First-principles data

Calculations on the (100) face of La3BiO3 [C2/m] (outermost layer O, subsurface La2Bi, from the bulk band edges) with HSE06 hybrid DFT yield an EA of 1.49 eV.
Calculations on the (101) face of barium zirconate [Imma] (outermost layer BaO, subsurface ZrO2, from the bulk band edges) with r2SCAN meta-GGA yield an EA of 0.22 eV.
Calculations on the (001) face of Lu2ZnO4 [C2/m] (outermost layer O, subsurface Lu, from the bulk band edges) with HSE06 hybrid DFT yield an EA of 2.74 eV.
Calculations on the (01-12) face of magnesium sulfide [R3m] (outermost layer a half layer of Mg, subsurface S, Mg, S and Mg, from the bulk band edges) with HSE06 hybrid DFT yield an EA of 3.19 eV.
Calculations on the (010) face of fergusonite neodymium niobate (outermost layer 2 O, subsurface Nd, from the bulk band edges) with HSE06 hybrid DFT (remark: 4f levels left out) yield an EA of 2.76 eV.
With r2SCAN+U, we obtain for the (11-20) face of Sr3ScCrO6 [R-3c] (outermost layer 2 Sr, subsurface 2 O, from the bulk band edges) an EA of -0.31 eV.
With HSE06 hybrid DFT, we obtain for the (103) surface of BaMg2Sb2 [I4/mmm] (ending in Mg over Sb, from the bulk band edges) an EA of 3.00 eV.
Calculations on the (10-10) face of beta-molybdenum disilicide (outermost layer 2 Si, subsurface Si, from the bulk band edges) with r2SCAN meta-GGA yield an EA of 4.23 eV.